We ran PBE on KSbSe2 (space group P2/c) (-4.5% biaxial strain in the (100) plane, other dimensions held) and found that its ⟨dNN⟩ is 2.747 Å, its shortest Sb–neighbor distance in the first coordination shell is 2.598 Å and its longest Sb bond length in the first coordination shell is 2.890 Å.